| Compound | Theory | Remark | Computed largest energy gap near the Fermi level [eV] | Computed highest occupied to lowest unoccupied eigenvalue gap [eV] | max. atomic spin moment m_s [μ_B] |
|---|---|---|---|---|---|
| dugganite-type Pb₃Mn₃P₂TeO₁₄ | HSE06 | not the ground state | 3.478 | 3.478 | 4.289 |